Simulation summary

AM05 predicts that LiInSeTe (space group I212121) has an electron band mass of 0.21 m₀.

PBE predicts that ordered Ga0.5Al0.5P (space group P3m1) has an electron band mass of 0.36 m₀.

PW91 predicts that LiAgTaNbO6 (space group R3) (+2% uniaxial deformation along [1-100]) (remark: doubtful) has an electron band mass of 1.11 m₀.

PBE predicts that LiCuO (space group I4/mmm) (strained +3.38% in shear between [110] and [001]) (remark: doubtful) has an electron band mass of 0.68 m₀.

PBEsol gives Ge5HfN8 (space group Pm) an electron band mass of 0.25 m₀.

PBEsol predicts that ScLaBiFeO6 (space group R3) ((0001) plane strained biaxially by +2.4%) (remark: doubtful) has an electron band mass of 5.19 m₀.

PBEsol predicts that HgGeSe2 (space group Pmn21) ((001) plane strained biaxially by +2.4%, remaining dimensions unchanged) has an electron band mass of 0.24 m₀.

PBE predicts that Mg3Zn3S5Se (space group P3m1) has an electron band mass of 0.20 m₀.